{"compound": "amorphous In-Ga-Zn-O (In:Ga:Zn = 1:2:1)", "system": "In atom (bonded to 6 O; 3.28 Å from the defect) at an O vacancy with one H 3.9 Å away (charge -1; as H on metal; the missing O was bonded to 1 In, 2 Ga and 1 Zn; the metals nearest to the vacant site are Ga at 1.8 Å, In at 2.0 Å, In at 2.2 Å, Zn at 2.5 Å and In at 3.2 Å)", "method": "HSE06 on r²SCAN geometries", "remark": "such values missed their lab check, which had only other elements; a learned potential made the glass; the structure isn't a minimum in HSE06; metals trap two of the electrons, and in HSE06 such forms are almost never as stable as charge +1", "quadrupole coupling C_Q of ¹¹⁵In [MHz]": -290}
{"compound": "amorphous In-Ga-Zn-O (In:Ga:Zn = 1:1:2)", "system": "O atom (bonded to 2 Ga and 1 Zn; 3.18 Å from the defect) at an O vacancy (charge +2; the missing O was bonded to 4 Zn; nearest metals Zn at 2.2 Å, Zn at 2.5 Å, Zn at 2.6 Å, Ga at 3.3 Å and Ga at 3.6 Å)", "method": "LAK on r²SCAN geometries", "remark": "such values missed their lab check; a learned potential made the glass", "quadrupole coupling C_Q of ¹⁷O [MHz]": 5.10}
{"compound": "α-cristobalite SiO2(101) with 4.9 F per nm² and adsorbed N2", "system": "non-dissociative adsorption, θ = 0.61 nm⁻²", "method": "RPBE-D3//r²SCAN+rVV10", "remark": "not checked against measurements", "adsorption energy (negative if bound) [eV]": -0.14}
{"compound": "ordered Hf0.5Zr0.5O2", "space_group": "Pc", "system": "Ag_Hf, polar orthorhombic phase, Hf and Zr in alternate (001) planes, charge 0, spin 1/2, about C1 symmetry, nucleus: Zr with 7 O at 2.02 to 2.27 Å, 2.1 Å from the atom with the most spin", "method": "r²SCAN on HSE06 geometries", "remark": "hardly checked against measurements for such a metal; the isotropic part is numerically unsure by about 3 MHz; the isotropic part lacks core polarization; in a test radical the isotropic part was over 25% off the all-electron value", "isotropic ⁹¹Zr hyperfine coupling a [MHz]": 11.8}
{"compound": "β-Si3N4(0001) (NH2: 6.0 nm⁻², NH: 6.0 nm⁻²)", "system": "etch step (*N)ZrF3 + HF(g) + H2O(g) → *NH + H2O(g) + ZrF4(g) (HF breaking the last Zr-N back bond, with H2O as the proton's relay; once the site has reacted with 2 HF; Zr in place of the reacting Si atom; the site also has a dative bond to *NH2), 1.50 nm² surface cell", "method": "HSE06-D3(BJ)//r²SCAN+rVV10", "remark": "r2SCAN+rVV10 missed its lab check on barriers; a higher saddle may lie on the way", "activation barrier (from the adsorbed state) [eV]": 1.10, "transition-state energy (relative to the separated reactants) [eV]": -0.37, "reverse barrier (from the adsorbed products) [eV]": 1.59, "overall barrier (largest rise from any state to a later one, desorption included) [eV]": 2.47}
{"compound": "Ir(hfac)(CO)2* → Ir(hfac)(CO)* + CO* on Ir(211) with 7.7 O atoms nm⁻² preadsorbed", "system": "1.82 nm² cell, hfac: hexafluoroacetylacetonate", "method": "RPBE//rev-vdW-DF2", "remark": "the barrier may be far too high, as the path may not begin at the reactant's lowest pose", "energy of the transition state relative to the gas-phase reactant [eV]": 2.12}
{"compound": "fluorine-terminated m-HfO2(001) with a bridging F density of 7.6 nm⁻²", "system": "Cl atom (bonded to B; one of 2 alike) of intact adsorbed BCl3, at a coverage of 0.95/nm²", "method": "HSE06 ΔSCF on r²SCAN+rVV10 geometries", "remark": "not checked against measurements; one of several forms of this termination; the surface is metastable, as it has a lower form; partly dissociated, with a bond stretched by over 18%", "core-level Cl 2p3/2 binding-energy shift (relative to Cl bonded to B in gaseous BCl3) [eV]": -2.56}
{"compound": "initially clean Au(100) after adsorption of 17.8 H atoms per nm²", "system": "1.34 nm² surface cell", "method": "r²SCAN+rVV10", "remark": "a rebuilt layer, which a real surface needn't reach", "number of broken back bonds in the cell": 26}
{"compound": "the reaction CHC(O)CHC(O)O* + O* → CC(O)CHC(O)O* + OH* on Pt(111)", "method": "rev-vdW-DF2", "remark": "this method missed its lab check", "activation barrier from the separately adsorbed reactants [eV]": 1.47}
{"compound": "Co diffusion along the Σ5 (310)[001] symmetric tilt grain boundary in fcc Rh", "method": "r2SCAN meta-GGA", "remark": "this method missed its lab check; may depend on the cell's width", "activation energy including any defect formation (along [001]) [eV]": 1.90, "activation energy including any defect formation (along [1-30]) [eV]": 1.49, "activation energy in the easiest direction minus the bulk's [eV]": -1.95, "activation energy in the easiest direction minus the bulk's, plus the segregation energy [eV]": -2.08}
{"compound": "cleavage of the Ge–O bond by HF in water for the GeH(SiH3)2-OH cluster model of SiGe", "system": "3 extra explicit H2O, [etchant] = 1 M, associative pathway", "method": "LC-ωPBE-D3(BJ)/SMD//B3LYP-D4", "remark": "this method missed its lab check; no saddle was found, so a constrained structure stands in for it", "Gibbs energy of the second transition state relative to the separated reactants (Ge-O breaks, 25 °C) [kJ/mol]": 20.4}
{"compound": "Ni3Al", "space_group": "Pm-3m", "system": "O atoms dispersed at random in the lattice interstices, 12.0 per 100 host sites, ferromagnetic initial configuration", "method": "LDA on PBEsol geometries", "remark": "any ferromagnetism of this host is weak, and may not be real", "density of states at the Fermi level [states/(eV atom)]": 1.1}
{"compound": "SiBr3N(CH3)2 on the Mo/Si-terminated (110) surface of tetragonal MoSi2", "method": "rev-vdW-DF2", "remark": "this method missed its lab check; an adsorbate has partly split", "adsorption energy (negative if bound) [eV]": -2.28, "formation energy (against CH4(g), NH3(g), SiH4(g), HBr(g) and H2(g)) [eV]": -3.23}
{"compound": "β-Ga2O3", "space_group": "C2/m", "system": "F on O's site next to Mg on Ga's site, charge 0, on the O site with 3 Ga at 1.84 to 1.94 Å and the Ga site with 6 O at 1.94 to 2.07 Å, atom: O with 2 Ga at 1.80 to 1.91 Å and 1 Mg at 2.00 Å, 2.0 Å from the defect", "method": "PBEsol ΔSCF on r²SCAN geometries", "remark": "such values missed their lab check", "core-level O 1s binding-energy shift (relative to the same site in the perfect crystal) [eV]": -0.54, "core-level O 1s binding-energy shift (relative to the mean over O's sites in the perfect crystal) [eV]": -0.76}
{"compound": "aqueous cleavage of the Si-Sb bond of SiF3-SbH2 (a cluster model of antimony-doped silicon) by F⁻", "system": "3 extra explicit H2O, [etchant] = 1 M, associative pathway", "method": "r²SCAN-D4/SMD//B3LYP-D4", "remark": "this method missed its lab check", "Gibbs energy of the reactant complex relative to the separated reactants (25 °C) [kJ/mol]": 31.7, "Gibbs energy of the first intermediate relative to the separated reactants (adduct, 25 °C) [kJ/mol]": -17.3, "Gibbs energy of the second transition state relative to the separated reactants (Si-O forms, 25 °C) [kJ/mol]": 2.1, "Gibbs energy of the second intermediate relative to the separated reactants (adduct, 25 °C) [kJ/mol]": -9.6, "Gibbs energy of the third transition state relative to the separated reactants (Si-Sb breaks, 25 °C) [kJ/mol]": 10.1, "Gibbs energy of the third intermediate relative to the separated reactants (with the bond broken and a new group on the center, 25 °C) [kJ/mol]": -16.7}
{"compound": "Al0.25Ga0.75N(0001) with an overlayer of Al2O3", "system": "interstitial H (charge -1; 3.4 Å into the amorphous Al2O3 from the interface at the Ga face (0001) of Al0.25Ga0.75N; nearest its centre are H at 0.0 Å, Al at 1.6 Å and Al at 1.7 Å) in a stack", "method": "PBEsol on HSE06 geometries", "remark": "atoms' shifts narrowly missed their lab check; one small model of the interface; the glass has partly ordered", "initial-state Al 2p binding-energy shift caused by the defect (one atom 2.5 Å from the defect's centre) [eV]": -0.13, "initial-state O 1s binding-energy shift caused by the defect (mean over 2 atoms 2.6 Å from the defect's centre) [eV]": 0.04, "initial-state Al 2p binding-energy shift caused by the defect (one atom 2.8 Å from the defect's centre, the lower in value of 2 sorts there) [eV]": -0.25, "initial-state Al 2p binding-energy shift caused by the defect (one atom 2.8 Å from the defect's centre, the higher in value of 2 sorts there) [eV]": -0.13, "initial-state Al 2p binding-energy shift caused by the defect (one atom 3.0 Å from the defect's centre) [eV]": -0.36, "initial-state Al 2p binding-energy shift caused by the defect (one atom 3.2 Å from the defect's centre) [eV]": -0.22}